formula, symmetry, system, functional, remark, calculated bandgap [eV], observed
thiourea (CH4N2S) phase VI, -, at 6 GPa, HISS, -, 4.36, -
C10H8Br2Fe, P21, at 2 GPa, HSE12s, -, 5.46, -
Ga3AlAsBi3, Pmm2, -, rSCAN, -, 0.00, -
TaB, Fm-3m, -, HSE06, -, 0.00, "TaB (Cmcm): band gap = 0 eV (a metal, no gap)"
Mo2ZnC, R-3m, -, HSEsol+SOC, -, 0.00, -
ZnHfO3, Pnma, -, HSE06, -, 4.73, -
Hf6CoGa2, P-62m, at 16 GPa, r²SCAN, -, 0.00, -
BaIrF6, R-3m, +1.5% strain applied along the [11-20] axis, PBEsol, -, 0.00, -
WGe2, P6222, -, LDA, -, 0.00, -
SiSe2, P-3m1, -1% strain applied along the [11-20] axis, LDA, -, 0.23, unstrained SiSe2 (phase not stated): band gap = 2.4 eV
Ba2BiI, P4/mmm, -, r²SCAN, -, 0.00, -
cubic Laves phase ScNi2, -, +1% strain applied along the [001] axis, HSE06, -, 0.00, -
RhCu5, R32, -, r2SCAN+rVV10, -, 0.00, -
HfSn2PtS8, P2/m, -, HSE06+D3(BJ), -, 1.74, -
Ni2AgCuIn8, P422, -, optPBE-vdW, -, 0.00, -
Mn3ZnGe2, P6/mmm, on the lattice of Mn3SnGe2, PBEsol+DMFT, -, 0.00, -
ordered Hg0.5Zn0.5O, R-3m, "(10-10) biaxial strain, ε = -0.8%", SCAN, doubtful: a label or description may not fit the structure that was computed, 1.19, -
SnC, P63/mmc, -, HSEsol, -, 0.53, -
C13H11Br2N2Sb, Cm, +1.6% biaxial strain in the (001) plane, DSH, -, 4.45, -
Li2TeCl6, P-31m, -, DSH, -, 4.51, -
pyrite-type GeN2, -, "(001) biaxial strain, ε = -0.5%", GW (G₀W₀@PBEsol), -, 3.81, -
ordered LaTa0.5Nb0.5O4, C2, "(100) biaxial strain, ε = +1.6%", r²SCAN, -, 4.34, -
PbSnSeTe, P63mc, -, HSE06, -, 0.86, -
sillenite Bi12TiO20, -, -, r2SCAN+rVV10, -, 2.85, "band gap = 3.1 eV (sillenite, single crystal)"
Rb3KCu2As2, Pm, -, DD-PBE0, -, 1.77, -
Fe4CuPd2Ni, P4/mmm, -, PBEsol+SOC, -, 0.00, -
Hf2Zr2NbN5, R-3m, on the lattice of Hf2Ti2NbN5, HSE06, -, 0.00, -
Ga2SiSe, Aem2, -, MS2, -, 0.62, -
V2NbGa2, P4/mbm, -0.8% strain applied along the [110] axis, v2-sregTM, -, 0.00, -
TaAsSe, P4/nmm, lattice fixed to that of UAsSe, HSE06, -, 0.00, -
TaV2Rh3Ni6, C2/m, "(100) biaxial strain, ε = +3%", HISS, -, 0.00, -
InSO3H, P-1, -, HSE06, -, 3.16, -